| Formula | Method | Remark | Result |
|---|---|---|---|
| Na on W's site in free-standing monolayer 2H-WS2 | HSE06 hybrid DFT | a lower bound, as the guest's own compounds aren't counted; not checked against measurements | formation energy of the neutral defect under W-rich conditions, with μ_Na referenced to bcc Na 5.82 eV; formation energy of the neutral defect under S-rich conditions, with μ_Na referenced to bcc Na 3.08 eV |
| La_W point defect in suspended monolayer 2H-WSe₂ | r²SCAN+rVV10 | a lower bound, as the guest's own compounds aren't counted; not checked against measurements | formation energy when neutral (W-rich, with La from double-hcp La) 0.92 eV; formation energy when neutral (Se-rich, with La from double-hcp La) -0.71 eV |
| Ag_Te point defect in suspended monolayer 2H-MoTe₂ | r²SCAN+rVV10 | not checked against measurements | formation energy when neutral (from fcc Ag and solid Te) 2.72 eV |
| interstitial Si inside the layer in free-standing monolayer 2H-MoS2 | rev-vdW-DF2 | the same atoms are lower as another defect; not checked against measurements | formation energy when neutral (from diamond-structure Si) 4.38 eV |
| Pd_Mo point defect in suspended monolayer 2H-MoSe₂ | HSE06 hybrid DFT | a hybrid suits the metal reservoir poorly; not checked against measurements | formation energy in the neutral charge state with chemical potentials from fcc Pd and bcc Mo 4.07 eV |